First-principles data

| Formula | Symmetry | Functional | Remark | Mixing energy relative to TaC and MoC in the Fm-3m structure [meV per atom] |
|---|---|---|---|---|
| TaMoC2 | P4/mmm | MS-B86bl | doubtful | -1.164 |